With kinetic Monte Carlo on the mean of r2SCAN and BEEF-vdW, we obtain for O/Rh(111) (10 L O2 at 450 K) an oxygen coverage of 0.39 ML.

Calculations on oxygen on Rh_ML/Ir(111) exposed to 300 L O2 at 600 K with kinetic Monte Carlo on r2SCAN (VASP) yield an oxygen coverage of 0.53 ML.

With kinetic Monte Carlo on r2SCAN (VASP), we obtain for oxygen on Ti(0001), after 48 L of O2 at 450 K an oxygen coverage of 0.58 ML.

With kinetic Monte Carlo on r2SCAN (VASP), we obtain for oxygen on Zr(0001), after 10 L of O2 at 450 K an oxygen coverage of 0.25 ML.

Calculations on oxygen on Pt_ML/Ir(111) exposed to 3 L O2 at 350 K with kinetic Monte Carlo on r2SCAN (VASP) yield an oxygen coverage of 0.00 ML.

Calculations on O/Nb(110) (1 L O2 at 350 K) with kinetic Monte Carlo on PET-MAD (a learned potential) yield an oxygen coverage of 0.34 ML.

Calculations on oxygen on Mo_ML/W(110) exposed to 5 L O2 at 300 K with kinetic Monte Carlo on BEEF-vdW (VASP) yield an oxygen coverage of 0.65 ML.

With kinetic Monte Carlo on BEEF-vdW (VASP), we obtain for oxygen on Ru_ML/Pt(111) exposed to 30 L O2 at 400 K an oxygen coverage of 0.71 ML.

With kinetic Monte Carlo on BEEF-vdW (VASP, hop ceiling: 0.1), we obtain for O on the Ru(0001) surface under +2% strain following a 14 L O2 exposure at 400 K an oxygen coverage of 0.69 ML.